r2SCAN meta-GGA gives YAl3B2N6 in Cm a V/N of 10.7 Å^3/atom.